Calculated properties

[HSE06@PBE] CdMg4ZnO6 (cadmium magnesium zinc oxide) (space group Cm): calculated largest gap near EF = 3.413 eV, calculated E_gap (HOMO-LUMO) = 3.413 eV
[OFR2] SrCa2Ga (space group P4/mmm): calculated band gap = 0.00 eV
[r2SCAN] Nb2TiVS2O6 (space group Amm2): E_f = -2.35 eV/atom
[r²SCAN-L] BaH4O2Br2(001) surface (space group C2/c), 3.8 Å film: electron affinity = 1.70 eV
[r2SCAN] Na9Ta2VTe12 (sodium tantalum vanadium telluride) (space group P3m1): E_f = -0.76 eV/atom
[HSE06] intermetallic Ni8Au (space group I4/mmm) (remark: doubtful: the cell isn't fully relaxed): E_f = -0.09 eV/atom
[mBEEF] Cu6BiAsTe8 (space group Amm2): calculated band gap = 0.00 eV
[r2SCAN] intermetallic Ta4Pt5Zn(101) surface (space group P4/mmm), 8.3 Å film: mean NN distance = 2.695 angstrom, z_max − z_min of the slab's atomic positions = 7.842 angstrom, shortest interatomic distance = 2.623 angstrom